Simulation summary

| formula | method | remark | 0 K bond dissociation energy [eV] |
|---|---|---|---|
| gas-phase dissociation GaCl(NEtMe) → GaCl + NEtMe | r2SCAN-D4//ωB97X-D3(BJ) | not checked against measurements | 0.84 |
| gas-phase dissociation WCpH2 → WCpH + H | B2GP-PLYP-D3(BJ)//ωB97X-D3(BJ) | not checked against measurements; a ground state's spin is unsure | 2.85 |